[r2SCAN] Y substituting for Hf at the (110) twin boundary in monoclinic HfO2, substituting for Hf 1.8 Å from the boundary plane, charge -1, one solute atom per 1.15 nm² (remark: not checked against measurements; no finite-size charge correction): segregation energy E_seg (zero: solute substituting in bulk HfO2, negative: bound) = -0.08 eV